When a Pt-on-Ti substitution in rhombohedral BaTiO3 in R3m is calculated with DD-RSH-CAM (remark: spin-orbit coupling matters here, and is left out; less sure for a partly filled d or f shell), the acceptor level (0/-1) above Ev is 3.22 eV, the acceptor level (0/-1) below Ec is 1.98 eV, the double acceptor level (-1/-2) above Ev is 3.57 eV and the double acceptor level (-1/-2) below Ec is 1.62 eV. We ran r2SCAN ΔSCF on an O atom (neighbours Zn at 1.92 Å (which has 4 O), Zn at 2.07 Å (4 O), In at 2.11 Å (5 O), In at 2.43 Å (5 O); 2.37 Å from the defect) at interstitial H (charge -1; as H on metal; nearest metals In at 1.8 Å, In at 1.9 Å, Zn at 2.9 Å, Zn at 3.0 Å and Zn at 3.2 Å) in amorphous In-Zn oxide (In:Zn = 1:1) (remark: not checked against measurements; a learned potential made the glass; usually not the lowest form at this charge; without the cell's charged background, about 0.2 eV higher per unit of positive charge) and found that its O 1s XPS binding energy shift vs. the mean over O atoms in the defect-free film is -0.07 eV. We ran r2SCAN with HSE06 band edges on interstitial Ru in Si2CN4 in Aea2 (optimal growth conditions for doping, Ru at 0 eV on a chemical-potential scale where the pure element is 0) (remark: a lower state may be missing; not checked against measurements) and found that its ΔEf(q = +1) with the Fermi energy at the VBM is 1.26 eV, its ΔEf(q = 0) with the Fermi energy at the VBM is 3.63 eV, its ΔEf(q = -1) with the Fermi energy at the VBM is 7.53 eV, its ΔEf(q = -2) with the Fermi energy at the VBM is 11.17 eV and its E_form (EF at midgap) is 3.63 eV. We ran r2SCAN ΔSCF on a defect pair of a Mg-on-Ga substitution and an As-site vacancy in ZB GaAs (charge +2, atom: Mg with 3 As at 2.49 Å, part of the defect) (remark: such values missed their lab check, which had only other elements; one k-point can split like atoms by about 0.3 eV; the frozen core may make Mg's shifts 10 to 20% too large) and found that its Mg 2p core-level binding energy shift relative to substitutional Mg on the Ga site in charge state -1 is 1.44 eV, its Mg 2p initial-state CLS vs. Mg_Ga (q = -1) is 1.39 eV and its final-state contribution to the Mg 2p core-level shift relative to Mg on the Ga site in charge state -1 is 0.05 eV. We ran r2SCAN on r2SCAN+rVV10 geometries on a C atom (in C5HF6O2; bonded to H and 2 C, and to Si of the surface) of reacted hexafluoroacetylacetone (enol) (split into C5HF6O2 (on N and Si) and H (on N)) on beta-Si3N4 (0001) (clean surface) (θ = 0.67 nm⁻²) (remark: the surface is metastable, as it has a lower form; other products may be lower) and found that its ground-state q_Bader(C) is -0.68 e, its net Bader charge of the core-ionized carbon atom, core-hole charge included is -1.24 e and its Bader electron gain ΔN of the adsorbate in response to core ionization (overestimates the transferred charge) is 0.46. We ran r2SCAN+rVV10 on the band of the O-H stretch of hydrogen-bonded OH bonded to two Hf and Mo (one mode per cell) at the reacting site after the step N-H* + MoO2Cl2 → N-MoO2Cl* + HCl on aminated monoclinic HfO2(001) with surface densities of 3.8 bridging NH2/nm² and 3.8 bridging OH/nm² (A_cell = 1.1 nm²) (remark: such values missed their lab check in r2SCAN+rVV10; the product may have lower forms) and found that its harmonic frequency is 3613 1/cm and its harmonic wavenumber ν̃ of the deuterated analogue (D instead of H) is 2627 1/cm. When a defect pair of a Hf-on-Al substitution and interstitial H in α-Al2O3 (M_tot = 0 μ_B at q = +2, M_tot = 1 μ_B at q = +1, metastable state at q = +1) is calculated with HISS (remark: one charge is never the lowest (negative U); the pair isn't bound at some charges; such barriers missed their lab check, and real ones can be far lower), the classical thermal barrier for electron capture from the 1D configuration-coordinate model, starting charge state +2 is 0.19 eV and the ΔEb for e⁻ capture (Marcus), initial charge state +2 is 0.19 eV. When a Fe-on-Mg substitution in ordered Mg0.75Cd0.25Te in P-43m (chemically ordered alloy) is calculated with DFT-HSE06 (remark: this method missed its lab check on levels), the PL band width W(300 K) for electron capture by the +1 state is 0.29 eV.